DFT results

crystal, symmetry, case, theory, result
Sc3TiN4, Cmmm, "wavelength: 633, thickness: 10", PBEsol, lowest of the three principal plasma energies 4.75 eV; second-highest principal plasma energy divided by the highest 0.99; optical transmission window width above the lowest-energy plasmon 0.35 eV; reflectivity at 633 nm 24 %; plasmonic figure of merit −ε′/ε″ at 633 nm 0.00; L* colour parameter 59
Mg3SiO5, P6_3mc, "temperature: 300, mass of: Mg, mass: 40.1", "Boltzmann equation in r²SCAN, with Mg's mass set to 40.1", "coherence fraction κ_C/(κ_P + κ_C) at room temperature from r2SCAN BTE calculations with one element's mass modified 38.72 %; four-phonon contribution to the total scattering rate of heat-carrying phonons at room temperature with one element's mass modified (BTE, r2SCAN) 13.7 %; mean free path above which phonons carry half of the heat at room temperature (Boltzmann transport equation, r²SCAN, altered mass for one element) 2.2 nm; r2SCAN phonon thermal conductivity in the a direction at room temperature from Boltzmann transport theory with one element's mass artificially altered 1.61 W/m·K; phonon thermal conductivity along the b axis at room temperature from r²SCAN Boltzmann transport calculations with the mass of one atomic species modified 1.61 W/m·K; κ_L along c at room temperature (r2SCAN BTE, mass of one atomic species changed) 2.16 W/m·K"